DFT results

compound & symmetry & system & theory & remark & result \\
\hline
the gas-phase ion-pair formation e⁻ + C6H5Br → C6H4Br⁺ (SMILES Brc1[c]cccc1) + H⁻ + e⁻ & - & parent molecule: bromobenzene & B2GP-PLYP-D3(BJ)//ωB97X-D3(BJ) & not checked against measurements & thermochemical onset at 0 K 12.82 eV \\
H abstraction from N$_2$H$_4$* to give NH$_2$NH* and H* on Ru(0001) bearing 1.3 PhEt per nm² & - & 1.59 nm² cell, PhEt: ethylbenzene & rev-vdW-DF2 & this method missed its lab check on clean surfaces' barriers; the clean surface's cell may differ in width & transition-state destabilisation relative to the clean surface, both energies referenced to the gas (positive = less stable) 0.38 eV \\
the gas-phase ligand exchange Ga(CH3)3 + Si2H6 → GaH(CH3)2 + CH3SiH2SiH3 & - & - & CCSD(T)//ωB97X-D3(BJ) & not checked against measurements; its basis overbinds saddles with such heavy atoms, so the barrier is probably too low & Δ‡H at 298 K (singlet PES, referenced to separated reactants) 109.5 kJ mol⁻¹ \\
HNEtMe adsorbed on β-Si3N4(0001) with 6.0 NH2 and 6.0 NH per nm² & - & coverage 0.67 per nm², intact & RPBE-D3//r2SCAN+rVV10 & not checked against measurements & adsorption energy, defined as E(adsorbate/surface) − E(surface) − E(free adsorbate) -0.48 eV \\
amorphous InGaZnO4 (cooled at 3 K/ps) & - & O atom (neighbours Ga at 1.97 Å (which has 5 O), Zn at 2.01 Å (4 O), Zn at 2.09 Å (4 O), In at 2.25 Å (5 O); 2.48 Å from the defect) at an O vacancy holding one H (charge +1; as H on metal; the missing O was bonded to 1 In, 1 Ga and 2 Zn; nearest metals Zn at 1.7 Å, Zn at 1.8 Å, Ga at 2.1 Å, In at 3.0 Å and Zn at 3.2 Å) & HSE06 ΔSCF on r2SCAN geometries & not checked against measurements; a learned potential made the glass; includes a lasting rearrangement of the glass; without the cell's charged background, about 0.2 eV higher per unit of positive charge & O 1s core-level binding energy shift relative to the O average in the defect-free film 0.01 eV \\
wurtzite ZnO & P6$_3$mc & Co$_{Zn}$ center, in its lowest form at each charge & DD-r2SCAN & not checked against measurements & lowest principal value of the defect elastic dipole, q = +1, Fermi energy at the valence-band maximum (expansion positive) 0.2 eV; second-largest principal value of the elastic dipole tensor P$_{ij}$ at q = +1 with the Fermi level at the valence band edge (positive sign for expansion) 1.0 eV; maximum principal elastic dipole, charge +1, E$_F$ − E$_{VBM}$ = 0 (positive for expansion) 2.0 eV \\
gas-phase dissociative ionization e⁻ + SiF3(Me-amd) → SiF2(Me-amd) + F⁺ + 2 e⁻ & - & Me-amd: N,N'-dimethylacetamidinato & r2SCAN-D4//ωB97X-D3(BJ) & not checked against measurements & thermochemical onset at 0 K 24.27 eV \\
amorphous HfO2 with 6.7 OH per nm² & - & tetrakis(dimethylamido)hafnium adsorbed on a full inhibitor layer of methanethiol (bound by MeSH + OH* → CH3S* + H2O; 3.3 per nm²), less one molecule per cell,, 1.19 nm² cell & transition-state theory on rev-vdW-DF2//r2SCAN+rVV10 & not checked against measurements; one patch of a glass that a learned potential made; with estimated vibrations & Arrhenius activation energy for molecular desorption (250 °C) 0.98 eV; log10 of the molecular desorption rate constant in s⁻¹ at 150 °C 7.3; log10 of the molecular desorption rate constant in s⁻¹ at 250 °C 9.6; log10 of the molecular desorption rate constant in s⁻¹ at 350 °C 11.1 \\
thermal ALD process for RuAl with RuH$_2$(PF$_3$)$_4$ as the first precursor and Al(C$_2$H$_5$)$_3$ as the second reactant on Al-terminated RuAl(100) & - & doses: 10 Pa for 2 s then 100 Pa for 10 s, with 5 s purges & a mean-field microkinetic model on optB88-vdW//rev-vdW-DF2 (worse than guessing on published processes) & this model missed its lab check; growth from the precursor alone may be false; no growth of RuAl, with solid RuP2 favoured; that may be false, as this functional puts deposition too far uphill & net GPC (Al, 100 °C) 0.00 atoms/nm²; net GPC (Ru, 100 °C) 0.00 atoms/nm² \\
MoF$_5$* + Si* → MoF$_4$* + SiF* on Si-terminated Mo$_3$Si(110) & - & - & rev-vdW-DF2 & this method puts whole depositions too far uphill; a bond is so stretched that an adsorbate may be little more than its pieces & surface reaction energy ΔE, each adsorbate in its own cell -0.64 eV \\
wurtzite Zn0.67Mg0.33O with Sr on 4.17% of the cation sites & - & stress-free, one quasi-random Zn30Mg16Sr2O48 cell & DFT-LDA & not checked against measurements & kt2 (electromechanical coupling) 13.9 % \\
the gas-phase dissociative ionization e⁻ + HfO(OH)2 → HfO(OH)⁺ + OH + 2 e⁻ & - & - & CCSD(T)//ωB97X-D3(BJ) & not checked against measurements & thermochemical onset at 0 K 12.41 eV \\
borophosphosilicate glass (BPSG) with 3 B and 2 P atoms per 14 Si atoms (Si$_{28}$B$_6$P$_4$O$_{75}$ cell) & - & reaction B-O + H2 → B-H + H-O of one molecule with one B-O bond, at one 1.37 Å bond picked as typical, with the attacked B bonded to 3 O, and the leaving O to 1 B and 1 Si at an angle of 138° to the bond, in the product & r2SCAN+rVV10 & the glass is a bond-switching model & separation between the B under attack and the departing O 2.45 Å; internuclear distance r between the target boron and the molecule's hydrogen atom that attacks it 1.20 Å; H–H separation between the attacking and transferring atoms of the molecule 3.15 Å; d(O_leaving–H_transferred) 0.97 Å \\
clean Mo(110) & - & reaction [C4H7O]* + Mo(NtBu)2(NMe2)2 → NMe2* + [C4H7O]Mo(NtBu)2(NMe2)* (Mo(NtBu)2(NMe2)2 = bis(tert-butylimido)bis(dimethylamido)molybdenum) at a full inhibitor layer of butanal (bound by butanal → C4H7O* + ½ H2; 5.9 per nm²), less one molecule per cell,, 1.54 nm² cell, gas at 10 Pa & transition-state theory on rev-vdW-DF2//r2SCAN+rVV10 & not checked against measurements; from a constrained structure, not a true saddle; with estimated vibrations & log10 of the forward rate constant from the adsorbed state (s⁻¹) at 250 °C -45.7 \\
CH$_3$Cl on Ni(111) & - & - & rev-vdW-DF2 & - & closest Cl(ads)–Ni(surf) contact 2.35 Å; d_C–H of the adsorbed species 1.09 Å; d_C–Cl of the adsorbed species 1.82 Å \\
monoclinic ZrO$_2$ & - & vacancy on the Zr sublattice, charge -4, no free-carrier scattering, averaged over directions & PBEsol (partly with r2SCAN force constants) + T-matrix and Boltzmann transport & the same calculation in r2SCAN missed its lab check on dopants that give free carriers; the defect's scattering is probably a little low; the change in the bonds probably reaches beyond the atoms calculated; the host's anharmonic force constants fit less well than usual; a lower structure may have been missed; this charge state may not be the stable one & defect concentration at which κ$_{latt}$(300 K) is 10% below its defect-free value 1.6e+19 cm⁻³; defect concentration at which κ$_{latt}$(300 K) is 50% below its defect-free value 2.4e+20 cm⁻³ \\
α-cristobalite SiO$_2$(101) surface with 4.9 NH$_2$/nm² & - & band of the antisymmetric C-H stretch of CH3 bonded to N (the lower in wavenumber of 2 such; 3 modes per cell) at the reacting site after the step N-H* + Hf(NEtMe)4 → N-Hf(NEtMe)3* + HNEtMe, 1.6 nm² cell & r2SCAN+rVV10 & one of several forms of this termination; the product may have lower forms & bond length averaged over the stretching bonds 1.102 Å; longitudinal interatomic force constant (Cartesian IFC) of the bond 27.1 eV/Å² \\
electron-induced loss of a singly charged hydrogen cation from gas-phase MoH(CO)₅ leaving neutral Mo(CO)₅ and 2 free electrons & - & - & ωB97M-V//ωB97X-D3(BJ) & not checked against measurements & thermochemical onset at 0 K 15.18 eV \\
Mo(CO)₆ on an initially clean (111) surface of Cu₂O & - & molecular adsorbate, areal density 0.81 nm⁻² & r2SCAN+rVV10 & partly dissociated, with a bond stretched by over 18%; a bond of the surface opens & surface deformation energy 2.87 eV; distortion energy of the adsorbate, E$_{dist}$,ads 2.35 eV; interaction energy of adsorbate and substrate frozen in their adsorbed geometries -6.63 eV; non-local van der Waals contribution to the adsorption energy -0.77 eV \\
Cl adatom on a freestanding 1T-phase SnSe$_2$ monolayer & - & - & rev-vdW-DF2 & its spin or shape changed in this method; such values missed their lab check & (−1/+1) transition level above the valence band 0.64 eV; (−1/+1) transition level below the conduction band 0.07 eV; position of the +1/-1 defect transition level relative to E$_{vac}$ -5.53 eV \\
clean Cu(111) & - & reaction Hf(NMe2)4 → C8H23HfN4* + H* (by C-H scission; Hf(NMe2)4 = tetrakis(dimethylamido)hafnium) at a full inhibitor layer of ethanol (bound by EtOH → C2H5O* + ½ H2; 4.7 per nm²), 1.48 nm² cell & optB88-vdW//r2SCAN+rVV10 & not checked against measurements; a product has no bond to the surface, and might desorb; the inhibitors move aside, over an unknown barrier & reaction energy to the adsorbed products, relative to the separated reactants 0.48 eV \\
NH$_2$O⁻-mediated Si–O bond scission in the SiO$_2$ model cluster Si(OSiH$_3$)$_2$(OH)-OSiH$_3$ in water & - & 3 further explicit waters, etchant at 1 mol/L, associative path & LC-ωPBE-D3(BJ)/SMD//B3LYP-D4 & this method missed its lab check & Gibbs energy of the third reaction intermediate (adduct) minus the summed Gibbs energies of the individual reactants at 25 °C -5.2 kJ mol⁻¹; Gibbs free energy of the fourth transition state (Si-O bond cleavage) relative to the separated reactants at 25 °C 33.1 kJ mol⁻¹; Gibbs free energy of the product complex relative to the separated reactants at 25 °C -10.5 kJ mol⁻¹ \\
GaAs & F-43m & Si on As's site at the Ga core of the 90° Shockley partial, Burgers vector 1/6⟨112⟩, line along ⟨110⟩, glide plane (111), core structure: glide set, with the double-period reconstruction, one defect per 16.0 Å of line & dielectric-dependent r2SCAN hybrid on r2SCAN geometries & the same calculation in r2SCAN missed its lab check in Si; includes the potential of a charged line, which depends on the cell & binding energy to the dislocation (positive = attractive) for a mid-gap Fermi level, charge state +1 at the core and -1 in the bulk 0.05 eV \\
monoclinic (P21/c) HfO$_2$ with Gd on 6.25% and Si on 3.12% of cation sites and compensating vacancies on 1.56% of O sites & - & stress-free, one quasi-random Hf29Gd2SiO63 cell & r2SCAN+rVV10 & - & beta angle of the monoclinic unit cell 99.2 °; volume per cation 34.76 Å³ \\